Calculated properties

[HSE12s] Cl4CrRb2 [I4/mmm]: largest spin moment on one atom = 3.664 μB; vs experiment: ordered moment 3.8 μB (K2NiF4 type, for Cr, 4.3 K, neutron scattering)
[vdW-DF2] ordered In0.5Al0.5P0.5As0.5 [Pmm2], neutral missing aluminum atom (next to 4 As), 32-atom host supercell: largest spin moment on one atom = 0.109 μB
[HISS] fluorite NpO2, (110) surface plane, d_slab = 5.6 Å: largest spin moment on one atom = 2.670 μB
[rMS-RPBEl] Br6Cs2U [Fm-3m], (111) surface plane, d_slab = 6.4 Å: largest spin moment on one atom = 2.050 μB
[r²SCAN+D3(BJ)] Br6CuPd [C2/m], atomically thin sheet, layer count 2: largest spin moment on one atom = 0.492 μB
[hybrid DFT (HSE06)] Ga2MnO4 [C2/m], (110) surface plane, d_slab = 5.7 Å (remark: not the ground state): largest spin moment on one atom = 4.286 μB
[r²SCAN+rVV10] AlCrSe3 [Cmc2_1]: largest spin moment on one atom = 3.053 μB
[DFT-PBEsol] FeLa2O6Pd [R-3], (11-20) surface plane, d_slab = 8.5 Å (remark: not the ground state): largest spin moment on one atom = 2.932 μB
[hybrid DFT (HSE06)] FeGa3N4 [P-43m] (remark: not the ground state): largest spin moment on one atom = 4.033 μB
[r²SCAN+D3(BJ)-ATM] ilmenite-type O3SnZn, rhenium replacing zinc, 1 in every 8 substituted (remark: doubtful: differences from other cells or methods may come from unequal k-meshes, smearings or other settings): largest spin moment on one atom = 1.751 μB
[DFT-PBEsol] Ce2FeGe4Mn3 [C222]: largest spin moment on one atom = 2.154 μB
[hybrid DFT (HSE06)] ClGdO3Se [Pnma], (010) surface plane, d_slab = 7.0 Å: largest spin moment on one atom = 6.920 μB
[DFT (r2SCAN)] TaMn5Al4 [P4/mmm], Cu substituting for Mn (site 2 of 3), 1 in 20: largest spin moment on one atom = 3.459 μB
[hybrid DFT (HSE06)] Cu2MnPt [I4/mmm], (100) surface plane, d_slab = 3.7 Å: largest spin moment on one atom = 4.518 μB
[DFT (r2SCAN)] C6Mn2N6Ru [P-31m]: largest spin moment on one atom = 4.392 μB
[optB88-vdW] Cl6MgMn2 [C2/m] (remark: not the ground state): largest spin moment on one atom = 4.603 μB